Compound; Symmetry; System; Theory; Remark; Result
Ta5AuS; F-43m; neutral S vacancy, 28-atom cell; DFT-PBE; -; N(E) within ~0.4 eV of EF 0.614 states/eV per atom
Ti3NbAl2C2; P3m1; -; DFT-PBE; -; N(E) within ~0.4 eV of EF 0.383 states/eV per atom
Li₅Zn; P6̄2m; -; DFT-PBE; -; "N(E) within ~0.4 eV of EF 0.411 states/eV per atom; GH 8.72 GPa; polycrystalline Young's modulus (Hill) 22.82 GPa; highest Gamma-point phonon wavenumber of the calculated cell 369.2 cm⁻¹; orientationally averaged unscreened plasma frequency 5.779 eV; in-plane Drude plasma frequency 5.448 eV"
MoSn₃S₈; R3̄m; Sb replacing Sn, 1 in 6; DFT (LDA); -; N(E) within ~0.4 eV of EF 0.399 states/eV per atom
SnGe; F-43m; neutral Li interstitial, 32-atom cell; DFT-PBE; -; N(E) within ~0.4 eV of EF 0.130 states/eV per atom
LiPdAl₂; Fm3̄m; Ni replacing Pd, 25% Ni; DFT (r2SCAN); doubtful; N(E) within ~0.4 eV of EF 0.210 states/eV per atom
YNbSe₄; P2/m; -; rev-vdW-DF2; -; N(E) within ~0.4 eV of EF 0.254 states/eV per atom
In₄N₂PSb; P1; neutral vacant N site (site 1 of 2), 32-atom cell; DFT-PBEsol; -; N(E) within ~0.4 eV of EF 0.192 states/eV per atom
HfTa₂C₃; I4/mmm; Mo replacing Hf, 1 in 5; DFT (r2SCAN); -; N(E) within ~0.4 eV of EF 0.288 states/eV per atom
Hf₃Zr₂N₅; R3̄m; neutral vacant Zr site, 30-atom cell; DFT-PBEsol; -; N(E) within ~0.4 eV of EF 0.268 states/eV per atom
TaWMo₂N₄; P2/m; neutral vacant Mo site (site 1 of 2), 32-atom cell; DFT-PBEsol; -; N(E) within ~0.4 eV of EF 0.390 states/eV per atom
rock-salt vanadium monoxide; -; Sn replacing vanadium, 1 in 16; DFT (r2SCAN); -; "N(E) within ~0.4 eV of EF 0.178 states/eV per atom; spin polarisation near the Fermi level -48.66 %; net spin magnetisation per cell 3.019 μB; maximum atom-resolved spin moment 2.459 μB"
Mn₂RuPtP₂; Pmn2₁; Co replacing Mn (3-fold site), 25% Co; WC; -; "N(E) within ~0.4 eV of EF 0.515 states/eV per atom; spin polarisation near the Fermi level -22.58 %; net spin magnetisation per cell 9.979 μB; maximum atom-resolved spin moment 3.051 μB"
ZrNi4Zn; F-43m; neutral Zr-on-Zn antisite, 24-atom cell; LAK; -; N(E) within ~0.4 eV of EF 0.660 states/eV per atom
Ti₅Ga₄; P6₃/mcm; -; DFT-PBE; -; N(E) within ~0.4 eV of EF 1.043 states/eV per atom
Nb₆AlGa; Pm3̄; -; AM05; -; N(E) within ~0.4 eV of EF 1.264 states/eV per atom
ZrTi₃Si₃Ge; Pm; -; DFT-PBE; -; N(E) within ~0.4 eV of EF 0.387 states/eV per atom
NbVC; P3m1; -; r²SCAN+rVV10; -; N(E) within ~0.4 eV of EF 0.538 states/eV per atom
Mn3PtNi8; P4/mmm; Co substituting for Ni (site 2 of 3), 6.25% Co; DFT-PBE; -; "N(E) within ~0.4 eV of EF 1.044 states/eV per atom; spin polarisation near the Fermi level -2.84 %; net spin magnetisation per cell 30.21 μB; maximum atom-resolved spin moment 3.362 μB"
Ti₂SiGe; C2/m; neutral Ti on the Ge site, under +2.4% of biaxial strain in the (001) plane (on the ordered crystal's own axes), 36-atom cell; DFT-PBE; -; N(E) within ~0.4 eV of EF 0.720 states/eV per atom
Si₂CGe; P3m1; As replacing Ge, 1 in 9; DFT (LDA); -; N(E) within ~0.4 eV of EF 0.238 states/eV per atom
YCu; Pm3̄m; -; WC; -; N(E) within ~0.4 eV of EF 0.723 states/eV per atom
Sr₂ZrNbO₆; P4/m; -; revTPSS; -; N(E) within ~0.4 eV of EF 0.225 states/eV per atom
Si₃C; R3̄m; -; GFN1-xTB (tight binding); -; N(E) within ~0.4 eV of EF 0.161 states/eV per atom
ZrCuSiAs; P4/nmm; under +2% of biaxial strain in the (001) plane (on the ordered crystal's own axes); DFT (r2SCAN); -; N(E) within ~0.4 eV of EF 0.175 states/eV per atom
MoVSSe₃; P3m1; neutral vanadium on the Mo site, 24-atom cell; DFT (LDA); -; "N(E) within ~0.4 eV of EF 0.510 states/eV per atom; spin polarisation near the Fermi level -12.64 %; net spin magnetisation per cell 2.639 μB; maximum atom-resolved spin moment 0.696 μB"
TiHfCN; P4/mmm; Zr replacing Hf, under +0.5% of biaxial strain in the (001) plane (on the ordered crystal's own axes), 25% Zr; DFT-PBE; -; N(E) within ~0.4 eV of EF 0.289 states/eV per atom
In₂SbBi; -; Si replacing Bi (site 2 of 3) in a sheet, 1 in 6; DFT (LDA); doubtful; N(E) within ~0.4 eV of EF 0.347 states/eV per atom
Sc₂CuS₃Se; P6̄m2; Br replacing Se, 1 in 4; DFT (LDA); -; "N(E) within ~0.4 eV of EF 0.408 states/eV per atom; net spin magnetisation per cell 0.000 μB; maximum atom-resolved spin moment 0.000 μB"
HfZrTiN3; Imm2; -; rev-vdW-DF2; -; N(E) within ~0.4 eV of EF 0.401 states/eV per atom
MgSnSb₂; R3m; Cu replacing Mg, 14.3% Cu; AM05; -; N(E) within ~0.4 eV of EF 0.263 states/eV per atom
W₅Ge₄Si₆; P1; Sb replacing Ge (site 4 of 4), 1 in 8; DFT-PBE; -; N(E) within ~0.4 eV of EF 0.200 states/eV per atom